First-principles data

Formula; System; Functional; Remark; Eb (>0 bound) vs. interstitial H at 5.7 Å in a-Si₃N₄, EF at mid-gap of Al₀.₂₅Ga₀.₇₅N [eV]
•N≡Si2Ga dangling bond with an added H, near the interface of Si₃N₄ on polar-face Al₀.₂₅Ga₀.₇₅N; 1.1 Å into the amorphous Si3N4 from interface 1, the metal face, (0001), of Al0.25Ga0.75N against Si3N4; DFT (r2SCAN); "one site in one model; a lower structure may be missing; not checked against measurements"; 1.52